Simulation summary

ωB97X-D3(BJ) gives gaseous InBr2I⁻ (doublet, anion of: dibromoiodoindium) an In–Br distance (center to ligand) of 2.569 Å, an In–I interatomic distance of 2.745 Å, a Br–In–Br valence angle of 107 ° and an angle Br-In-I of 108 °.
ωB97X-D3(BJ) predicts that gaseous InBr3(CO) (name: tribromo(carbonyl)indium) has an In–Br distance (center to ligand) of 2.433 Å, an In–C interatomic distance of 2.615 Å, a Br–In–Br valence angle of 119 °, a θ_min(Br–In–C) of 94 ° and a ∠(Br–In–C)_max of 95 °.
ωB97X-D3(BJ) gives gaseous InBr3(PMe3) (name: tribromo(trimethylphosphine)indium) an In–Br distance (center to ligand) of 2.470 Å, an In–P interatomic distance of 2.534 Å, a Br–In–Br valence angle of 116 ° and an angle Br-In-P of 101 °.